With HSE06 on r²SCAN geometries, we obtain for a Zn atom (bonded to 4 O; 1.70 Å from the defect) at an O vacancy (charge +2; the missing O was bonded to 4 Zn; nearest metals Zn at 1.7 Å, Zn at 2.4 Å, Zn at 2.7 Å, Zn at 2.9 Å and In at 3.1 Å) in a-InZnO (In:Zn = 1:5) (remark: such values missed their lab check; a learned potential made the glass; includes a lasting rearrangement of the glass) an electric quadrupole interaction constant C_Q(⁶⁷Zn) of 42.5 MHz.

With binary-encounter-Bethe (BEB) theory on Hartree-Fock orbitals with an ωB97M-V threshold, we obtain for gaseous SiEt3 (name: triethylsilicon) (remark: this method missed its lab check) a peak total electron-impact ionisation cross-section of 20.2 Å².

Calculations on Ga grain-boundary diffusion in the (11-21)[1-100] symmetric tilt GB of HCP Ru with DFT-PBEsol (remark: the same calculation in r2SCAN missed its lab check) yield a ΔE_seg (reference: most stable solute site in bulk Ru, negative = segregation favored) of -0.65 eV.

Calculations on gaseous Mg(NHMe)(NEtMe) (name: (ethylmethylamido)(methylamido)magnesium) with binary-encounter-Bethe (BEB) theory on Hartree-Fock orbitals with an ωB97M-V threshold (remark: not checked against measurements) yield an incident electron energy at maximum ionization cross section of 72 eV.

Calculations on Sr on Zr's site in HfZrO4 (P21) (an ordered alloy) with DD-RSH-CAM (remark: this charge state isn't settled) yield a minimum Sr–O interatomic distance in charge state +2 of 2.37 Å and a magnitude of the Sr displacement from its lattice site for defect charge +2 of 0.53 Å.

With r²SCAN+rVV10, we obtain for the band of the umbrella of CH3 bonded to C (mixed with the wag of CH2 bonded to C and O; 2 modes per cell) at the reacting site after the step O-H* + SiMe3(OEt) → O-SiMe2(OEt)* + CH4 on amorphous SiO2 with 4.1 OH per nm² (1.5 nm² cell) (remark: such values missed their lab check in r2SCAN+rVV10; one small patch, and a learned potential made the glass; the product may have lower forms) a mean harmonic wavenumber weighted by IR intensity of 1400 cm^-1 and a harmonic wavenumber after deuteration (H → D) of 1185 cm^-1.

With ωB97M-V/SMD//B3LYP-D4, we obtain for the breaking of the Si–O linkage by the H2F3⁻ ion in water for phosphosilicate glass modeled as the Si(OH)3-OPO(OH)2 cluster (extra explicit waters: 3, etchant: 1 M, mechanism: associative) (remark: this method missed its lab check; the change with temperature is unreliable) a Gibbs free energy barrier at 80 °C (largest rise from the reactants or any preceding minimum) of 38.4 kJ/mol and a log10 of the Eyring rate constant per bond (s⁻¹) at 80 °C and 1 M etchant of 7.2.

Calculations on H3PO4-mediated In–N bond scission in the InN model cluster In(OH)2(H2O)-NH2 in water (3 additional explicit water molecules, 1 M etchant, pathway in which the metal first binds the incoming group) with r²SCAN-D4/SMD//B3LYP-D4 (remark: this method missed its lab check; the change with temperature is unreliable; the metal has fewer neighbors than in many solids, so may react far more easily than its film; the metal may hold too few waters; ωB97M-V's barriers on metals are below measured ones) yield a log10 of the Eyring rate constant per bond (s⁻¹) at 80 °C and 1 M etchant of 4.8 and a log10 of the Eyring rate constant per bond (s⁻¹) at 160 °C and 1 M etchant of 6.5.

With HISS, we obtain for an O vacancy near the o-HfO2(100)/a-Al2O3 interface (site 2.1 Å deep in the orthorhombic HfO2 layer from interface 2, bound to 3 Hf atoms) (remark: one site in one model; shallow levels aren't counted) a most stable charge state for E_F at the valence band maximum of orthorhombic HfO2 of 2 e and a stable charge q for E_F at the CBM of orthorhombic HfO2 of -2 e.

Calculations on C substituting for Si at the Σ3 (111)[1-10] symmetric tilt grain boundary in diamond-cubic Si (substituting on the most compressed Si site, charge 0, one solute atom per 1.16 nm²) with DFT-r2SCAN (remark: not checked against measurements) yield an energy change on moving the solute from a substitutional site in bulk Si to the segregation site of 0.16 eV.

Calculations on a C atom (bonded to H, 2 C and Co, and to Mo of the surface; one of 2 alike) of intact adsorbed CoCp2 on pristine molybdenum (110) substrate (coverage = 0.89/nm2) with PBEsol ΔSCF on r²SCAN+rVV10 geometries (remark: not checked against measurements; partly dissociated, with a bond stretched by over 18%) yield a shift in C 1s core ionisation energy (binding energy plus adsorbate-free surface work function) relative to carbon attached to 4 H in CH4 gas of -1.69 eV.

Calculations on CH3OH(ads) → CH2OH(ads) + H(ads) on Ti5Si3(0001) with mixed Si/Ti termination with r²SCAN+rVV10//rev-vdW-DF2 (remark: the same calculation in rev-vdW-DF2 missed its lab check; run without spin, with rev-vdW-DF2's change with spin added; the program warned about an electronic state) yield an activation energy from the adsorbed reactant of 0.71 eV and a TS energy vs. gas-phase reactant of -0.48 eV.

With HSE06 on r²SCAN geometries, we obtain for a Zn atom (bonded to 4 O; 3.68 Å from the defect) at interstitial H (charge -1; as H on metal; nearest metals Zn at 1.6 Å, Zn at 1.7 Å, Zn at 2.5 Å, Zn at 3.0 Å and Ga at 3.0 Å) in amorphous Ga-Zn oxide (Ga:Zn = 1:5) (remark: such values missed their lab check; a learned potential made the glass; usually not the lowest form at this charge; includes a lasting rearrangement of the glass) an electric quadrupole interaction constant C_Q(⁶⁷Zn) of -36.1 MHz.

With ωB97M-V//ωB97X-D3(BJ), we obtain for the metathesis reaction GeCl3CH3 + Al(CH3)3 → GeCl2(CH3)2 + Al(CH3)2Cl in the gas phase an Eckart κ(T) for the highest transition state at T = 100 °C of 1, an Eckart κ(T) for the highest transition state at T = 200 °C of 1, an Eckart κ(T) for the highest transition state at T = 300 °C of 1 and an Eckart κ(T) for the highest transition state at T = 400 °C of 1.

With optB88-vdW//rev-vdW-DF2, we obtain for EtCp adsorbed on Al-terminated NiAl(100) (remark: the same calculation in rev-vdW-DF2 missed its lab check) a formation energy w.r.t. CH4(g) + H2(g) of 4.58 eV.

Calculations on indium-site platinum in ordered In0.75Al0.25As (P-43m, #215) (ordered alloy) with DD-RSH-CAM yield a ZPL (h⁺ capture at q = -1) of 0.65 eV.

Calculations on P substituting for Sb at the Ga core of a 30° Shockley partial in GaSb (gallium antimonide) (F-43m, #216) (Burgers vector 1/6⟨112⟩, line along ⟨110⟩, glide plane (111), core structure: glide set, with its core atoms paired along the line, one defect per 17.3 Å of line) with HSE06 on r²SCAN geometries (remark: the same calculation in r2SCAN missed its lab check in Si; an electronic state is unsure) yield a dislocation binding energy for a Fermi level 0.1 eV above the valence band maximum, positive if attractive of 0.20 eV and a dislocation binding energy for a Fermi level 0.69 eV above the valence band maximum, positive if attractive of 0.20 eV.

Calculations on indium-site zinc adjacent to oxygen-site nitrogen in bixbyite indium oxide (charge +3, spin 1/2, on the In site with 6 O at a mean 2.19 Å, about C1 symmetry, nucleus: Zn with 1 N at 1.93 Å and 3 O at 1.93 to 1.95 Å, part of the defect, 1.93 Å from the atom with the most spin) with DD-PBE0 on HSE06 geometries yield a zinc-67 nuclear quadrupole coupling constant (NQCC) of 28.4 MHz and a net unpaired spin inside the atomic Voronoi polyhedron of 0.028 electrons.

With HSE06 on r²SCAN+rVV10 geometries, we obtain for the polar Pca2₁ phase of HfO2 with 12.5 cat.% Ce ((001) film, ε_xx = ε_yy = 0%, single SQS cell (Hf28Ce4O64), lowest unconstrained switching pathway found, 32 f.u. switched) (remark: not checked against measurements) a ferroelectric switching energy barrier of 45.2 meV per formula unit.

With DFT-r2SCAN, we obtain for substitutional chromium in Re (rhenium) (P63/mmc, #194) (remark: not checked against measurements) a Cr defect formation energy (reference: elemental bulk Cr) of 0.82 eV.

With ωB97M-V/SMD//B3LYP-D4 with no outer waters, we obtain for the aqueous conversion of [Ge(H2PO4)(H2O)3]⁺ (seesaw, singlet, ligand bound by 1 phosphoryl O, protonated at phosphoryl O ×2) to [Ge(H2PO4)(H2O)2]⁺ (trigonal pyramidal, singlet, ligand bound by 1 phosphoryl O, protonated at phosphoryl O ×2) (balanced by liquid water; ligand, in any protonation state: phosphate) (remark: not checked against measurements) a standard Gibbs free energy change at 25 °C of 8.6 kJ/mol.

Calculations on the reaction N-H* + Ti(OMe)4 → N-Ti(OMe)3* + MeOH (first ligand exchange) on β-phase Si3N4(0001) at coverages of 6.0 NH2 nm⁻² and 6.0 NH nm⁻² (cell area 1.50 nm²) with r²SCAN+rVV10 yield a computed gap between the highest occupied and lowest unoccupied levels of the unreacted thin slab (surface states included) of 3.70 eV, a computed E_LUMO − E_HOMO of the thin slab in the TS configuration (surface states counted) of 2.43 eV and a computed gap between the highest occupied and lowest unoccupied levels of the reacted thin slab (surface states included, any gaseous product removed) of 2.62 eV.

With r²SCAN+rVV10 on r²SCAN geometries, we obtain for the recoil ejection of F from the surface of initially adsorbate-free Al(100) slab with F added at an areal density of 0.8 nm⁻² (primary knock-on atom F in the topmost position, 2 F–Al bonds to the slab, directed along the normal toward vacuum, 1.27 nm² cell, 0 K) (remark: the same calculation in r2SCAN missed its lab check on differences between elements' cohesive energies) an unrelaxed binding energy of F (cost of removal as a neutral atom, all atoms fixed) of 5.29 eV.

Calculations on (Be, Si) co-doped layered hexagonal GaN with 4.17% Be and 4.17% Si on the cation sites, layers held flat (fully relaxed Ga44Be2Si2N48 supercell, one special quasi-random structure) with DFT-r2SCAN (remark: not checked against measurements) yield a unit-cell parameter a of 3.268 Å and a c of 4.762 Å.